At the PET-MAD-S 1.6 (machine-learned potential) level, Ge$_{9}$Si (space group I$\bar{4}$m2) shows a lowest zone-center optical phonon frequency (negative if imaginary) of 59.30 cm^-1.